r2SCAN ΔSCF on HSE06 geometries run on 4H-SiC(11-20) with an overlayer of SiO2, Si atom (bonded to 1 O at 1.65 Å and 3 C at 1.84 to 1.89 Å; 1.9 Å from the defect's centre; 0.8 Å into the 4H-SiC from the interface) at a C dangling bond (backed by three Si) (charge 0; spin moment 1 μB; 0.9 Å into the 4H-SiC from the interface) in a stack (remark: atoms' shifts narrowly missed their lab check; one small model of the interface; the mean of any spin-split line; the frozen core made Si's shifts 12% too large in test molecules) finished: defect-induced shift in the Si 2p binding energy of the same atom = -0.05 eV
HSE06 ΔSCF on r2SCAN geometries run on diamond cubic Si (Fd-3m), C on Si's site next to Te on Si's site, charge 0, atom: Si with 3 Si at 2.32 to 2.35 Å and 1 Te at 2.58 Å, 2.6 Å from the defect (remark: such values missed their lab check; one k-point can split like atoms by about 0.3 eV; the frozen core may make Si's shifts 10 to 20% too large) finished: Si 2p XPS chemical shift relative to the defect-free host = 0.52 eV
r2SCAN ΔSCF on HSE06 geometries run on SiO2/Si(110), Si atom (bonded to 3 O at 1.62 to 1.64 Å and 1 Si at 2.41 Å; 1.2 Å from the defect's centre; 4.0 Å into the amorphous SiO2 from the interface) at an O vacancy (charge 0; 3.4 Å into the amorphous SiO2 from the interface) in a stack (remark: atoms' shifts narrowly missed their lab check; one small model of the interface; the frozen core made Si's shifts 12% too large in test molecules; includes this model's interface dipole) finished: Si 2p core-level shift relative to the mean binding energy inside defect-free Si = 3.37 eV